Simulation summary

crystal & system & functional & remark & average Bader charge per W atom in the interlayer [e] & average Bader charge per N atom in the interlayer [e] \\
\hline
the fcc Rh(111) / about 10 Å of melt-quenched W2N / fcc Rh(111) junction & the lowest in energy of 3 small samples, listed from the bottom up, close-packed rows parallel, the two leads aligned & DFT (r2SCAN) & a learned potential made the glass & 0.91 & -1.52 \\